Simulation summary

| Compound | Symmetry | System | Theory | Strain normal to the (001) plane [%] |
|---|---|---|---|---|
| zirconium titanate (ZrTiO4) | I-4m2, #119 | (001) plane strained biaxially by -3% | DFT-PBEsol | 4.436 |
| Sn2GeSi | P-4m2, #115 | (001) plane strained biaxially by +0.5% | DFT-PBEsol | -0.500 |
| rutile-type nickel(II) fluoride | - | (001) plane strained biaxially by -1.6% | DFT-PBEsol | 1.503 |
| PbZrO3 | P4mm | -1% biaxial strain in the (001) plane | DFT-PBEsol | 1.192 |